Calculated properties

r²SCAN + SOC gives BiYO3 in R3c, #161 a valence-band spin-splitting energy of 0.00 meV, a spin splitting of the conduction band of 310 meV and a conduction band spin splitting parameter αc of 1.2 eV Å.
r²SCAN + SOC gives RhCuRb2F6 in Fm-3m, #225 a valence-band spin-splitting energy of 0.00 meV, a spin-splitting parameter α of the valence band of 0.00 eV Å, a spin splitting of the conduction band of 0.00 meV and a conduction band spin splitting parameter αc of 0.00 eV Å.
r²SCAN + SOC gives SnAcF7 in P21, #4 a valence-band spin-splitting energy of 31 meV, a spin-splitting parameter α of the valence band of 0.30 eV Å and a spin splitting of the conduction band of 0.00 meV.
r²SCAN + SOC gives KCN7 in P21/c, #14 a valence-band spin-splitting energy of 0.00 meV, a spin-splitting parameter α of the valence band of 0.00 eV Å, a spin splitting of the conduction band of 0.00 meV and a conduction band spin splitting parameter αc of 0.00 eV Å.